La13Bi11O24Se12 in Amm2 by r2SCAN with the gap of HSE06, with independent particles -> extinction coefficient k of the film at 633 nm 0.00, 633 nm refractive index (RI) of the film 2.74
AgAuCa2O12Ti4 in P4_2/nmc by r2SCAN with the gap of HSE06, with independent particles -> extinction coefficient k of the film at 633 nm 0.07, 633 nm refractive index (RI) of the film 2.60
Au4Bi7O18Y in P1 by r2SCAN with the gap of HSE06, with independent particles -> extinction coefficient k of the film at 633 nm 0.00, 633 nm refractive index (RI) of the film 2.55
CdMgS2 in P-4m2 by r2SCAN with the gap of HSE06, with independent particles -> extinction coefficient k of the film at 633 nm 0.00, 633 nm refractive index (RI) of the film 2.20
Pb2TiSnO6 in R3 by r2SCAN with the gap of HSE06, with independent particles -> extinction coefficient k of the film at 633 nm 0.00, 633 nm refractive index (RI) of the film 2.49
AgBiO6Ti2 in R3 by r2SCAN with the gap of HSE06, with independent particles -> extinction coefficient k of the film at 633 nm 0.00, 633 nm refractive index (RI) of the film 2.45
cubic perovskite calcium titanium oxide by r2SCAN with the gap of HSE06, with independent particles -> extinction coefficient k of the film at 633 nm 0.00, 633 nm refractive index (RI) of the film 2.28
Cd3SiP2S2 in P-4m2 by r2SCAN with the gap of HSE06, with independent particles -> extinction coefficient k of the film at 633 nm 0.06, 633 nm refractive index (RI) of the film 2.76
boron subarsenide (B6As) by r2SCAN+rVV10 with the gap of HSE06, with independent particles -> extinction coefficient k of the film at 633 nm 0.00, 633 nm refractive index (RI) of the film 2.77
Ti3SnO7 in P-1 by r2SCAN with the gap of HSE06, with independent particles -> extinction coefficient k of the film at 633 nm 0.00, 633 nm refractive index (RI) of the film 2.50
Ag4Au4Hg3O16Zn in P-4 by r2SCAN+rVV10 with the gap of HSE06, with independent particles -> extinction coefficient k of the film at 633 nm 0.19, 633 nm refractive index (RI) of the film 3.22
Cd2Ga4P4S4Si in P-4 by r2SCAN with the gap of HSE06, with independent particles -> extinction coefficient k of the film at 633 nm 0.00, 633 nm refractive index (RI) of the film 2.87
YBi7Au8O24 in Pm by r2SCAN with the gap of HSE06, with independent particles -> extinction coefficient k of the film at 633 nm 0.00, 633 nm refractive index (RI) of the film 2.64